Calculated properties

| Formula | Symmetry | Method | Remark | Result |
|---|---|---|---|---|
| TiV2RuO6 | R3, No. 146 | r²SCAN+rVV10 | - | computed energy band gap 0.2 eV |
| InGaSb2 | P3m1 | r²SCAN | doubtful: it includes the strain energy of another functional's geometry | ΔE_f -0.2 eV atom⁻¹ |